Simulation summary

Formula & Symmetry & Case & Functional & Remark & Result \\
\hline
amorphous indium gallium zinc oxide with an atomic ratio of In:Ga:Zn = 1:3:6 & - & O atom (bonded to 1 In, 1 Ga and 1 Zn at 1.82 to 2.08 Å), pristine, quenched model 2 & r2SCAN with semicore states & such values missed their lab check; a learned potential made the glass & C_Q (e²qQ/h) of ¹⁷O 5.27 MHz \\
the gas-phase dissociation ZrH3⁻ → ZrH2 + H⁻ & - & - & ωB97M-V//ωB97X-D3(BJ) & not checked against measurements; a ground state's spin is unsure & dissociation energy at 0 K 3.08 eV \\
Cu & Fm$\bar{3}$m & glide on (111) with slip vector 1/2[1$\bar{1}$0] & r²SCAN & not checked against measurements & unstable stacking energy, atoms relaxed laterally as well as along the fault normal 187 mJ/m²; fractional slip displacement at the energy maximum, with lateral as well as normal relaxation 0.74 \\
inward migration of atomic carbon at the (0001) surface of ruthenium & - & 1.7 C atoms/nm², from the lowest-energy site within 2.15 Å below the surface to the lowest-energy site at a depth of 2.15–4.3 Å & rev-vdW-DF2 + harmonic transition-state theory & - & base-10 logarithm of the rate constant in s⁻¹ at 200 °C -14.0; base-10 logarithm of the rate constant in s⁻¹ at 300 °C -9.3; base-10 logarithm of the rate constant in s⁻¹ at 400 °C -6.0 \\
single Rh adatom at a B-type step on Rh(111) & - & - & GGA-PBEsol & - & d(Rh)_min at the bottom of the step 2.51 Å; QTAIM charge at the foot of the step -0.02 e; magnitude of the Hirshfeld spin moment at the step's foot 0.00 μB \\
atomic O adsorbed on Mo(110) precovered with 3.6 Br per nm² & - & 1.12 nm² cell & RPBE//rev-vdW-DF2 & the same calculation in rev-vdW-DF2 missed its lab check on clean surfaces & ΔE$_{f}$ [H$_{2}$O(g)/H$_{2}$(g) reference] -1.28 eV; change in adsorption energy relative to the clean surface (positive = weaker binding) 0.13 eV \\
amorphous Al$_{2}$O$_{3}$ with an unpassivated surface & - & reaction Al* + MoF6(g) → [1 Mo in Al's place, with 3 F adsorbed]* + AlF3(g) at a top Al atom (originally bonded to 3 O), cell area 1.11 nm² & rev-vdW-DF2//r2SCAN+rVV10 & not checked against measurements; one patch of a glass that a learned potential made & ΔE$_{conv}$ -3.47 eV \\
calcium palladium arsenide CaPd$_{2}$As$_{2}$ & I4/mmm & relaxed using the r2SCAN functional & LAK + Boltzmann transport with a constant mean free path & not checked against measurements & [ρ(B) − ρ(0)]/ρ(0) (orbital, B ⊥ J, mean of three axes, Bλ = 100 T nm) 0.44 %; [ρ(B) − ρ(0)]/ρ(0) (orbital, B ⊥ J, mean of three axes, Bλ = 1000 T nm) 19 %; orbital contribution to the longitudinal magnetoresistance at Bλ = 100 T nm, averaged over x, y and z 0.20 %; orbital contribution to the longitudinal magnetoresistance at Bλ = 1000 T nm, averaged over x, y and z 9.8 % \\
F atom loss from gas-phase C$_{2}$F$_{5}$CH=CH$_{2}$ to form CF$_{3}$CFCHCH$_{2}$ & - & parent molecule: 3,3,4,4,4-pentafluoro-1-butene & ωB97M-V//ωB97X-D3(BJ) & not checked against measurements & bond strength (BDE, 0 K) 4.43 eV \\
a free-standing (001) film of 6 cation layers cut from tetragonal (P42/nmc) Hf0.5Zr0.5O2 & - & indexed on a 3.6 × 3.6 × 5.2 Å cell, Hf and Zr in alternate planes, with 3 H2O taken up on each face per 26 Å² cell & r2SCAN+rVV10 & not checked against measurements; the film left that phase as it relaxed, and what it became depends on the search & deviation of the cation interplanar spacing d_1,2 from its bulk value (planes indexed from the surface, averaged over the two film surfaces) 1.4 %; deviation of the cation interplanar spacing d_2,3 from its bulk value (planes indexed from the surface, averaged over the two film surfaces) 1.2 %; deviation of the cation interplanar spacing d_3,4 from its bulk value (planes indexed from the surface, averaged over the two film surfaces) 0.6 % \\
Si(111), with one H on each top Si atom, then modified (added HCl: 0.9 per nm²) & - & recoil ejection of SiCl from the surface, kick along the outward normal to the group SiCl as a whole, which has 3 Si-Si bonds to the surface and whose Si lies 2.24 Å below the highest atom, 1.15 nm² cell at 0 K, one trajectory after a recoil of 9.623 eV & r2SCAN molecular dynamics & - & magnetization integrated over the atomic spheres of the SiCl at 124.09 fs 0.30 μB \\
bare RuAl(110) surface & - & C atom (bonded to 3 H and Ga) of intact adsorbed GaMe3, θ = 1.00 nm⁻² & r2SCAN ΔSCF on r2SCAN+rVV10 geometries & its lab check passed, but had no case like this; at best metastable, as a reacted form is lower & C 1s core-level binding energy (CLBE, Fermi-level reference, aligned to one measured peak) 283.21 eV \\
InGaZnO$_{4}$ quenched into the amorphous state at 3 K ps⁻¹ & - & Zn atom (bonded to 4 O at 1.97 to 2.07 Å), pristine, quenched model 1 & r2SCAN with semicore states & such values missed their lab check; a learned potential made the glass & ⁶⁷Zn NQCC (C_Q) -16.3 MHz \\
bare TiN(100) surface & - & C atom (bonded to 2 N, and to Ti of the surface) of intact adsorbed 1,3-dimethylimidazol-2-ylidene, θ = 0.86 nm⁻² & PBEsol ΔSCF on r2SCAN+rVV10 geometries & not checked against measurements; the hole is probably overscreened in this small cell & core-level C 1s binding-energy shift (relative to C bonded to 2 N in gaseous IMe, after adding the adsorbate-free surface's work function) -1.38 eV \\
amorphous SiO$_{2}$ (4.1 OH per nm²) with Mo(NtBu)2(NMe2)2 chemisorbed at a surface O-H site as O-Mo(NtBu)2(NMe2)* after loss of one dimethylamine molecule & - & H2 adsorbed, supercell area of 1.45 nm² & r2SCAN+rVV10 & one patch of a glass that a learned potential made; the slab has a lower form & change in surface dipole moment per simulation cell upon adsorption (positive when its positive end faces outward) -0.01 e Å; shift in the adsorption energy due to zero-point vibrations 0.05 eV; entropy change on adsorption (harmonic approximation, 250 °C, 1 bar) -67 J/(mol K) \\
H$_{2}$PO$_{4}$⁻-assisted Si–O hydrolysis step in the aqueous etching of SiO$_{2}$ (modeled by the SiF$_{3}$-OSi(OH)$_{3}$ cluster) & - & 1 M etchant, 3 more waters treated explicitly, associative channel, distinct from the lowest-lying path found & LC-ωPBE-D3(BJ)/SMD//B3LYP-D4 & this method missed its lab check; the vibrations don't confirm a saddle & overall free-energy barrier ΔG‡ (25 °C, largest climb from the reactants or any earlier minimum) 49.5 kJ mol⁻¹ \\
an adatom of Cl on free-standing monolayer phosphorene & - & - & r2SCAN+rVV10 & not checked against measurements & binding energy of the free neutral atom to the sheet (positive if bound) 1.66 eV \\
pristine ($\bar{1}$11) facet of m-HfO$_{2}$ & - & surface Hf atom (bonded to 6 O, and to N of the adsorbate; 0.8 Å below the adsorbate-free surface's top heavy atom; one of 2 alike) beside intact adsorbed HfCp(NMe2)3, θ = 0.76 nm⁻² & r2SCAN on r2SCAN+rVV10 geometries & - & ground-state Bader charge of Hf 2.63 e; final-state partial charge on Hf from Bader analysis, including the charge of the core hole 2.75 e; difference between the highest and lowest initial-state Hf 4f7/2 shifts of like atoms 0.23 eV \\
the gas-phase reaction SiCl(CH3)3 + Si(OH)3(Si(OH)3) → Si(CH3)3(Si(OH)3) + SiCl(OH)3 & - & second reactant: a molecular model of an oxygen vacancy, which is an Si-Si bond; surface modeled: silica & transition-state theory with Eckart tunneling on r2SCAN-D4//ωB97X-D3(BJ) & not checked against measurements; another of the model's groups binds in the highest saddle, which may lie too low & log10 of the bimolecular rate constant in cm³/(molecule·s) at 100 °C (high-pressure limit) -44.1; log10 of the bimolecular rate constant in cm³/(molecule·s) at 200 °C (high-pressure limit) -38.4; log10 of the bimolecular rate constant in cm³/(molecule·s) at 300 °C (high-pressure limit) -34.6; log10 of the bimolecular rate constant in cm³/(molecule·s) at 400 °C (high-pressure limit) -32.0 \\
calcium tin germanide Ca$_{2}$SnGe$_{2}$ & P4/mbm & relaxed using the r2SCAN functional & r2SCAN + SOC + Boltzmann transport with a constant mean free path & not checked against measurements & [ρ(B) − ρ(0)]/ρ(0) (orbital, B ⊥ J, mean of three axes, Bλ = 100 T nm) 2.9 %; [ρ(B) − ρ(0)]/ρ(0) (orbital, B ⊥ J, mean of three axes, Bλ = 1000 T nm) 56 %; orbital contribution to the longitudinal magnetoresistance at Bλ = 100 T nm, averaged over x, y and z 0.61 %; orbital contribution to the longitudinal magnetoresistance at Bλ = 1000 T nm, averaged over x, y and z 11 % \\
hydroxyl-covered MgO(111) bearing 13.1 bridge-bonded OH per nm² & - & surface O atom (bonded to H and 3 Mg, and to Hf of the adsorbate; 0.2 Å above the adsorbate-free surface's top heavy atom; one of 2 alike) beside the adsorbed product of the step O-H* + HfCl4 → O-HfCl3* + HCl, θ = 1.09 nm⁻² & PBEsol ΔSCF on r2SCAN+rVV10 geometries & its lab check passed, but had no case like this; the product may have lower forms & O 1s XPS binding energy referred to the vacuum level of the surface before adsorption and calibrated to a single measured peak 534.61 eV; ΔE$_{B}$(O 1s) relative to the substrate line 2.25 eV \\
*Mo(NH$_{3}$)F$_{2}$ → *Mo(NH$_{2}$)(HF)F on β-Mo$_{2}$N(001) (Mo/N termination) & - & - & optB88-vdW//rev-vdW-DF2 & the same calculation in rev-vdW-DF2 missed its lab check & transition-state energy relative to the adsorbed reactant 1.10 eV \\
zinc blende GaN with Sc on 58.3% of the cation sites & - & stress-free, one quasi-random Sc28Ga20N48 cell & r²SCAN & the same calculation in HSE06 missed its lab check & theoretical band-gap energy (counting any defect levels) 3.09 eV \\
reaction [Mo(H$_{2}$O)$_{6}$]³⁺ + NH$_{3}$ ⇌ [Mo(NH$_{3}$)(H$_{2}$O)$_{5}$]³⁺ + H$_{2}$O in aqueous solution & - & - & LC-ωPBE-D3(BJ)/SMD//B3LYP-D4 with no outer waters & the same calculation in ωB97M-V/SMD missed its lab check; the method's mean absolute error on like measurements is 8.8 log units & log10 of the stability constant at 25 °C 9.0 \\